First-principles data

orthorhombic ordered In0.2Ga0.8As (Imm2) | Boltzmann equation in r2SCAN+rVV10 | fractional contribution of intermode tunnelling to κ_ph at T = 300 K from the phonon Boltzmann equation in r2SCAN: 1.25 % | max-to-min anisotropy ratio of the phonon thermal conductivity at 300 K from r²SCAN BTE calculations: 1.40 | smallest principal value of the lattice thermal conductivity tensor at 300 K from the Boltzmann transport equation with r²SCAN: 17.49 W m⁻¹ K⁻¹ | mean relative phonon linewidth at 300 K (BTE, r2SCAN): 0.64 % | average lattice thermal conductivity at 300 K (r2SCAN+rVV10): 20.8 W m⁻¹ K⁻¹
rhombohedral Dy3CrO6 (R-3) | Boltzmann equation in r2SCAN | fractional contribution of intermode tunnelling to κ_ph at T = 300 K from the phonon Boltzmann equation in r2SCAN: 2.43 % | mean relative phonon linewidth at 300 K (BTE, r2SCAN): 1.26 %
rhombohedral ordered ZnTe0.5S0.5 (R3m) | Boltzmann equation in r2SCAN+rVV10 | fractional contribution of intermode tunnelling to κ_ph at T = 300 K from the phonon Boltzmann equation in r2SCAN: 1.00 % | max-to-min anisotropy ratio of the phonon thermal conductivity at 300 K from r²SCAN BTE calculations: 1.13 | smallest principal value of the lattice thermal conductivity tensor at 300 K from the Boltzmann transport equation with r²SCAN: 9.54 W m⁻¹ K⁻¹ | mean relative phonon linewidth at 300 K (BTE, r2SCAN): 2.20 % | average lattice thermal conductivity at 300 K (r2SCAN+rVV10): 10.4 W m⁻¹ K⁻¹
wurtzite ZnO (P63mc) | Boltzmann equation in r2SCAN | fractional contribution of intermode tunnelling to κ_ph at T = 300 K from the phonon Boltzmann equation in r2SCAN: 0.19 % | max-to-min anisotropy ratio of the phonon thermal conductivity at 300 K from r²SCAN BTE calculations: 1.14 | smallest principal value of the lattice thermal conductivity tensor at 300 K from the Boltzmann transport equation with r²SCAN: 46.57 W m⁻¹ K⁻¹ | mean relative phonon linewidth at 300 K (BTE, r2SCAN): 0.77 % | average lattice thermal conductivity at 300 K (r2SCAN): 48.8 W m⁻¹ K⁻¹; vs experiment: thermal conductivity 0.6 W/(cm K), or 60 W/(m K)
trigonal ordered Cd0.2Zn0.8Te (P3m1) | Boltzmann equation in r2SCAN | fractional contribution of intermode tunnelling to κ_ph at T = 300 K from the phonon Boltzmann equation in r2SCAN: 2.22 % | max-to-min anisotropy ratio of the phonon thermal conductivity at 300 K from r²SCAN BTE calculations: 1.62 | smallest principal value of the lattice thermal conductivity tensor at 300 K from the Boltzmann transport equation with r²SCAN: 4.50 W m⁻¹ K⁻¹ | mean relative phonon linewidth at 300 K (BTE, r2SCAN): 1.29 % | average lattice thermal conductivity at 300 K (r2SCAN): 6.4 W m⁻¹ K⁻¹
ZnPt3O6 (Cmmm) | Boltzmann equation in r2SCAN+rVV10 | fractional contribution of intermode tunnelling to κ_ph at T = 300 K from the phonon Boltzmann equation in r2SCAN: 0.86 % | max-to-min anisotropy ratio of the phonon thermal conductivity at 300 K from r²SCAN BTE calculations: 1.72 | smallest principal value of the lattice thermal conductivity tensor at 300 K from the Boltzmann transport equation with r²SCAN: 18.25 W m⁻¹ K⁻¹ | mean relative phonon linewidth at 300 K (BTE, r2SCAN): 0.94 % | average lattice thermal conductivity at 300 K (r2SCAN+rVV10): 24.7 W m⁻¹ K⁻¹
In5As3S3 (Pmm2) | Boltzmann equation in r2SCAN+rVV10 | fractional contribution of intermode tunnelling to κ_ph at T = 300 K from the phonon Boltzmann equation in r2SCAN: 2.00 % | max-to-min anisotropy ratio of the phonon thermal conductivity at 300 K from r²SCAN BTE calculations: 2.72 | smallest principal value of the lattice thermal conductivity tensor at 300 K from the Boltzmann transport equation with r²SCAN: 2.32 W m⁻¹ K⁻¹ | mean relative phonon linewidth at 300 K (BTE, r2SCAN): 1.70 % | average lattice thermal conductivity at 300 K (r2SCAN+rVV10): 4 W m⁻¹ K⁻¹
rhombohedral Y2W2O7 (R3m) | Boltzmann equation in r2SCAN | fractional contribution of intermode tunnelling to κ_ph at T = 300 K from the phonon Boltzmann equation in r2SCAN: 35.98 % | mean relative phonon linewidth at 300 K (BTE, r2SCAN): 6.18 %
chalcopyrite magnesium germanium diarsenide | Boltzmann equation in r2SCAN+rVV10 | fractional contribution of intermode tunnelling to κ_ph at T = 300 K from the phonon Boltzmann equation in r2SCAN: 1.03 % | max-to-min anisotropy ratio of the phonon thermal conductivity at 300 K from r²SCAN BTE calculations: 1.12 | smallest principal value of the lattice thermal conductivity tensor at 300 K from the Boltzmann transport equation with r²SCAN: 14.24 W m⁻¹ K⁻¹ | mean relative phonon linewidth at 300 K (BTE, r2SCAN): 0.64 % | BTE-calculated mean phonon thermal conductivity κ_ph at 300 K using the r²SCAN functional: 14.80 W m⁻¹ K⁻¹ | average lattice thermal conductivity at 300 K for a grain size of 20 nm (r2SCAN+rVV10): 3.215 W m⁻¹ K⁻¹
CuMg2GaS4 (I-42m) | Boltzmann equation in r2SCAN | fractional contribution of intermode tunnelling to κ_ph at T = 300 K from the phonon Boltzmann equation in r2SCAN: 2.72 % | max-to-min anisotropy ratio of the phonon thermal conductivity at 300 K from r²SCAN BTE calculations: 1.16 | smallest principal value of the lattice thermal conductivity tensor at 300 K from the Boltzmann transport equation with r²SCAN: 5.88 W m⁻¹ K⁻¹ | mean relative phonon linewidth at 300 K (BTE, r2SCAN): 2.31 % | average lattice thermal conductivity at 300 K (r2SCAN): 6.5 W m⁻¹ K⁻¹
monoclinic Ca2Ti3O8 (C2/m) | Boltzmann equation in r2SCAN | fractional contribution of intermode tunnelling to κ_ph at T = 300 K from the phonon Boltzmann equation in r2SCAN: 25.93 % | κ_ph anisotropy (most conductive over least conductive direction) at T = 300 K in r2SCAN: 1.2 | lowest directional κ_L at 300 K (r2SCAN): 2.77 W m⁻¹ K⁻¹ | mode-averaged phonon linewidth normalized by frequency at 300 K with the r2SCAN meta-GGA: 7.1 % | BTE-calculated mean phonon thermal conductivity κ_ph at 300 K using the r²SCAN functional: 3.06 W m⁻¹ K⁻¹
SmScO3 (Pnma) | Boltzmann equation in r2SCAN | fractional contribution of intermode tunnelling to κ_ph at T = 300 K from the phonon Boltzmann equation in r2SCAN: 9.45 % | max-to-min anisotropy ratio of the phonon thermal conductivity at 300 K from r²SCAN BTE calculations: 1.19 | smallest principal value of the lattice thermal conductivity tensor at 300 K from the Boltzmann transport equation with r²SCAN: 4.21 W m⁻¹ K⁻¹ | mean relative phonon linewidth at 300 K (BTE, r2SCAN): 2.64 % | average lattice thermal conductivity at 300 K (r2SCAN): 4.58 W m⁻¹ K⁻¹
tetragonal CuMg2GaSe4 (I-42m) | Boltzmann equation in r2SCAN | fractional contribution of intermode tunnelling to κ_ph at T = 300 K from the phonon Boltzmann equation in r2SCAN: 2.07 % | max-to-min anisotropy ratio of the phonon thermal conductivity at 300 K from r²SCAN BTE calculations: 1.08 | smallest principal value of the lattice thermal conductivity tensor at 300 K from the Boltzmann transport equation with r²SCAN: 5.49 W m⁻¹ K⁻¹ | mean relative phonon linewidth at 300 K (BTE, r2SCAN): 1.61 % | BTE-calculated mean phonon thermal conductivity κ_ph at 300 K using the r²SCAN functional: 5.77 W m⁻¹ K⁻¹
orthorhombic Y2ZrO5 (Pnma) | Boltzmann equation in r2SCAN | fractional contribution of intermode tunnelling to κ_ph at T = 300 K from the phonon Boltzmann equation in r2SCAN: 10.01 % | max-to-min anisotropy ratio of the phonon thermal conductivity at 300 K from r²SCAN BTE calculations: 1.31 | smallest principal value of the lattice thermal conductivity tensor at 300 K from the Boltzmann transport equation with r²SCAN: 5.85 W m⁻¹ K⁻¹ | mean relative phonon linewidth at 300 K (BTE, r2SCAN): 1.91 % | average lattice thermal conductivity at 300 K (r2SCAN): 6.76 W m⁻¹ K⁻¹
monoclinic Ag2Ga2SeS3 (C2) | Boltzmann equation in r2SCAN | fractional contribution of intermode tunnelling to κ_ph at T = 300 K from the phonon Boltzmann equation in r2SCAN: 14.94 % | max-to-min anisotropy ratio of the phonon thermal conductivity at 300 K from r²SCAN BTE calculations: 1.19 | smallest principal value of the lattice thermal conductivity tensor at 300 K from the Boltzmann transport equation with r²SCAN: 0.72 W m⁻¹ K⁻¹ | mean relative phonon linewidth at 300 K (BTE, r2SCAN): 4.00 % | average lattice thermal conductivity at 300 K (r2SCAN): 0.79 W m⁻¹ K⁻¹
orthorhombic Cu3TaTe2Se2 (Cmm2) | Boltzmann equation in r2SCAN+rVV10 | fractional contribution of intermode tunnelling to κ_ph at T = 300 K from the phonon Boltzmann equation in r2SCAN: 1.10 % | max-to-min anisotropy ratio of the phonon thermal conductivity at 300 K from r²SCAN BTE calculations: 1.08 | smallest principal value of the lattice thermal conductivity tensor at 300 K from the Boltzmann transport equation with r²SCAN: 4.66 W m⁻¹ K⁻¹ | mean relative phonon linewidth at 300 K (dispersion-corrected r2SCAN): 1.5 % | average lattice thermal conductivity at 300 K (r2SCAN+rVV10): 4.82 W m⁻¹ K⁻¹